Computed values

[r²SCAN] Cd1 La2 O4 (C2/m): average partial charge on lanthanum by Bader partitioning = 2.12 e, average partial charge on cadmium by Bader partitioning = 1.12 e, average partial charge on oxygen by Bader partitioning = -1.34 e
[r²SCAN] Bi2 La1 Rh2 (P2_1/m): average partial charge on lanthanum by Bader partitioning = 1.58 e, average partial charge on rhodium by Bader partitioning = -0.79 e, average partial charge on bismuth by Bader partitioning = 0.00 e